Computed values

Compound; Symmetry; System; Method; Computed band gap [eV]
hexagonal ZrNiCu; #189; -1.5% [1-100] uniaxial strain; PBE; 0.0
rhombohedral MgPtO2; #166; uniaxial strain ∥ [11-20]: +3%, transverse dimensions constant; PBE; 0.0